crystal; theory; remark; exchange-reaction energy with a surface atom [eV]
a single Cu adatom on Al(111) with Mg in a quarter of its top layer; r2SCAN+rVV10; the added element's arrangement is assumed; -0.429
one Al adatom on the Cu(110) surface biaxially compressed by 3%; r2SCAN+rVV10; the adatom is metastable, as it's lower once it enters or rearranges the surface; -0.004
lone Zr ad-atom on Pt(100); r2SCAN+rVV10; -; -0.473